Heusler GaTaRu₂, recoil-free γ-ray resonance absorption by ruthenium-99 / DFT (r2SCAN) / Ru isomer shift relative to Ru metal: -0.38 mm/s / quadrupole coupling eQV_zz at the Ru site: 0.00 mm/s
GaIn₂Au (R3m) / DFT (r2SCAN) / elastic stiffness C11: 76.1 GPa / elastic stiffness C12: 49.7 GPa / elastic stiffness C13: 46.6 GPa / elastic stiffness C33: 71.7 GPa / elastic stiffness C44: 7.0 GPa / elastic stiffness C14: -4.1 GPa
Sn₂Ru₂YLa (Cm) / DFT (r2SCAN) / elastic stiffness C46: 10.7 GPa
Hf₃Po₂ (I4/mmm) / r²SCAN+rVV10 / mean Hf Bader volume: 19.6 Å³ / mean Po Bader volume: 36.6 Å³